crystal; space group; system; theory; remark; surface energy per unit area [J/m²]
BaCoO2; C2; (20-1) surface; DFT (r2SCAN); -; 0.73
Ta2NbCo9(01-12); R-3m, no. 166; -; DFT (r2SCAN); -; 2.62
Ag2TaSbO6; C2/m; (001) surface; DFT (r2SCAN); -; 0.64
TiFeAl2(111); I4/mmm, no. 139; -; DFT (r2SCAN); perhaps lowered by a distortion; 1.58
Mg3V7Si5O20(11-1); C2/m, no. 12; -; r²SCAN+U; may be polar; 1.98
Ba3GaAs3(011); Pnma, no. 62; -; DFT (r2SCAN); -; 0.56
PdGeF6(111); Fm-3m, no. 225; -; DFT (r2SCAN); perhaps lowered by a distortion; 0.46
KZr3F13; R-3m; (10-11) surface; r²SCAN+rVV10; -; 0.39